Calculated properties

Calculations on an In atom (bonded to 5 O; 3.20 Å from the defect) at an O vacancy (charge 0; the missing O was bonded to 1 In and 2 Ga; nearest metals Ga at 1.5 Å, Ga at 1.7 Å, In at 2.4 Å, In at 3.2 Å and Ga at 3.6 Å) in amorphous InGaZnO4 cooled from the melt at 3 K/ps with r²SCAN (remark: not checked against measurements; a learned potential made the glass; with the core hole its sign may differ) yield an initial-state In 1s binding-energy shift (relative to its element's mean in the defect-free film) of -0.05 eV and an initial-state In 1s binding-energy shift (relative to the same atom without the defect) of -0.07 eV.